Calculated properties

At the transition-state theory on r2SCAN+rVV10 level, the reaction WF6 → WF5* + F* (opening one of the surface's Si-O bonds) on methylated amorphous SiO2 (a model of SiOCH), with 2.8 Si-CH3 and 1.4 OH per nm² (1.45 nm² cell, gas at 10 Pa) (remark: this method missed its lab check on sticking probabilities; one patch of a glass that a learned potential made; the product can fall back, so it assumes a further step that takes 1 s; the slab may have a lower form; with estimated vibrations) shows a log10 of the net rate per site in s⁻¹ at 150 °C, ignoring competing reactions of -15.2, a log10 of the net rate per site in s⁻¹ at 250 °C, ignoring competing reactions of -14.9, a log10 of the net rate per site in s⁻¹ at 350 °C, ignoring competing reactions of -14.7 and a log10 of the net rate per site in s⁻¹ at 450 °C, ignoring competing reactions of -14.5.
At the r2SCAN+rVV10 level, the reaction B-N + HF → B-F + H-N of one molecule with one B-N bond in amorphous SiBCN with 8% H (modelled as Si28B24N54C8H10) (at one 1.45 Å bond picked for a low transition state and for a low product, with the attacked B bonded to 3 N, and the leaving N to 1 H and 2 B at angles of 104° and 118° to the bond, in the product) (remark: the glass is a bond-switching model; the attacked bond doesn't fully break) shows a r(B_attacked–N_leaving) of 1.59 Å, a distance of the molecule's fluorine atom from the attacked boron atom of 1.43 Å, a d(F_molecule–H_transferred) of 2.54 Å and a d(N_leaving–H_transferred) of 1.03 Å.